Cd2Hg2ZnSe5 (space group R3m), +2.4% biaxial strain in the (10-10) plane, other dimensions held by r²SCAN0 => E_strain 12.21 meV/atom, average of the two in-plane principal stresses (tension taken as positive) 2.838 GPa
orthorhombic Ir1 Mo1 Rh1 V1 (space group Pmmm) by GGA-PBEsol => resistivity ρ at 300 K 13 micro-ohm cm
Y2ZrAg3 (space group P-3m1) by N12 => formation enthalpy -0.1 eV/atom
rhombohedral As2 Ga2 In5 P5 (space group R3m), ε_biax = -1.5% in the (0001) plane by r2SCAN meta-GGA => calculated electronic band gap 0.6 eV